Computed values

According to DFT (r2SCAN), the Zr5Si3B(10-10) surface [P6_3/mcm] has an E_vac − E_F of 4.44 eV.
At the DFT (r2SCAN) level, the (01-1) surface of LiAg5Cd4 [P-1] shows an E_vac − E_F of 3.93 eV.
According to DFT (r2SCAN), the Ti4SiN2(0001) surface [P6_3/mmc] has an E_vac − E_F of 4.58 eV.
At the DFT (PBEsol) level, the Pd2B(101) surface [Pnnm] shows an E_vac − E_F of 5.23 eV.